DFT results

GGA-PBEsol predicts that thallium monotelluride (TlTe) [C2/c] has a unit cell dimension a of 14.23 Å, a b lattice parameter of 12.86 Å and a c-axis lattice parameter of 6.074 Å.
r2SCAN+SOC gives the (11-20) facet of Sr2AuAl [R3m] (9.0 Å slab) (remark: doubtful: it includes the strain energy of another functional's geometry) a specific surface energy of 0.7 J m⁻².
AM05 predicts that a neutral Ag vacancy in Ag2Cr3TaS8 [R-3m] (28-atom cell) has a N(E) within ~0.4 eV of E_F of 0.348 states/eV per atom, a DOS spin polarization near E_F of 70.61 %, a net spin magnetisation per cell of 17.04 Bohr magnetons and a max. atomic spin moment m_s of 2.745 Bohr magnetons.
HSE03 predicts that the (100) facet of InAl2As2Sb [I-4m2] (10.6 Å slab) has a calculated VBM–CBM gap of 1.0 eV.